Computed values

We ran r2SCAN on HfSc3P4 [Cmmm] and found that its field gradient Vzz (Hf) is 2.11 ×10²¹ V/m², its field gradient's asymmetry (Hf) is 0.73, its quadrupole coupling size (Hf) is 172 MHz and its highest NQR line (Hf) is 34.8 MHz.